crystal & symmetry & case & method & remark & result \\
\hline
Ni3Sn4(001) & C2/m & 10.2 Å film & GGA-PBE & - & ⟨dNN⟩ 2.569 angstrom; vertical distance between the film's topmost and bottommost nuclei 8.264 angstrom; smallest interatomic separation 2.492 angstrom \\
Ag3Au & - & (111) film, about 9 Å thick, with Al for the outermost Au & GGA-PBEsol & - & ⟨dNN⟩ 2.826 angstrom; thickness d from the bottommost to the topmost atom 7.045 angstrom; substituent–host NN distance in the slab 2.785 angstrom \\
AuZn(10-10) & P63/mmc & 6.8 Å film & GGA-PBEsol & - & ⟨dNN⟩ 2.540 angstrom; vertical distance between the film's topmost and bottommost nuclei 4.925 angstrom; smallest interatomic separation 2.523 angstrom \\
O3SSr(010) & P21/m & 7.9 Å film & GGA-PBEsol & - & ⟨dNN⟩ 1.732 angstrom; vertical distance between the film's topmost and bottommost nuclei 7.459 angstrom; smallest interatomic separation 1.518 angstrom \\
CMnV(100) & I-4m2 & 3.9 Å film & GGA-PBEsol & doubtful & ⟨dNN⟩ 1.940 angstrom; vertical distance between the film's topmost and bottommost nuclei 2.501 angstrom; smallest interatomic separation 1.864 angstrom \\
C54-Si2Ti(010) & - & 4.1 Å film & GGA-PBEsol & - & ⟨dNN⟩ 2.458 angstrom; vertical distance between the film's topmost and bottommost nuclei 3.011 angstrom; smallest interatomic separation 2.436 angstrom \\
MnP-type PtGe & Pnma & (010) surface, 7.4 Å film & GGA-PBEsol & - & ⟨dNN⟩ 2.460 angstrom; vertical distance between the film's topmost and bottommost nuclei 5.728 angstrom; smallest interatomic separation 2.431 angstrom \\
HfN2Ti(110) & P4/mmm & 6.6 Å film & GGA-PBEsol & - & ⟨dNN⟩ 2.119 angstrom; vertical distance between the film's topmost and bottommost nuclei 4.547 angstrom; smallest interatomic separation 1.991 angstrom \\
MoC & - & (10-10) film, about 8 Å thick, with As for the outermost C & GGA-PBEsol & - & ⟨dNN⟩ 2.191 angstrom; thickness d from the bottommost to the topmost atom 8.137 angstrom; substituent–host NN distance in the slab 2.649 angstrom \\
Mg4PdZn(100) & C2/m & 5.1 Å film & GGA-PBE & - & ⟨dNN⟩ 2.793 angstrom; vertical distance between the film's topmost and bottommost nuclei 3.111 angstrom; smallest interatomic separation 2.778 angstrom \\
NiPdSi2(001) & P21/m & 11.7 Å film & GGA-PBEsol & - & ⟨dNN⟩ 2.307 angstrom; vertical distance between the film's topmost and bottommost nuclei 10.45 angstrom; smallest interatomic separation 2.262 angstrom \\
MgCdZn2S4 & P3m1 & (11-20) surface, 9.9 Å film & GGA-PBE & - & ⟨dNN⟩ 2.359 angstrom; vertical distance between the film's topmost and bottommost nuclei 8.570 angstrom; smallest interatomic separation 2.264 angstrom \\
B2NP & R3m & (11-20) surface, 8.7 Å film & GGA-PBEsol & - & ⟨dNN⟩ 1.631 angstrom; vertical distance between the film's topmost and bottommost nuclei 8.108 angstrom; smallest interatomic separation 1.482 angstrom \\
AsMn2P(010) & Pmc21 & 17.7 Å film & GGA-PBEsol & - & ⟨dNN⟩ 2.277 angstrom; vertical distance between the film's topmost and bottommost nuclei 16.54 angstrom; smallest interatomic separation 2.183 angstrom \\
B2CLuNi2(100) & I4/mmm & 6.9 Å film & GGA-PBEsol & - & ⟨dNN⟩ 1.814 angstrom; vertical distance between the film's topmost and bottommost nuclei 5.369 angstrom; smallest interatomic separation 1.456 angstrom \\
In & - & slab cut parallel to the (001) plane, about 7 Å thick, with Ag for the outermost In & GGA-PBE & - & ⟨dNN⟩ 2.904 angstrom; thickness d from the bottommost to the topmost atom 3.318 angstrom; substituent–host NN distance in the slab 2.904 angstrom \\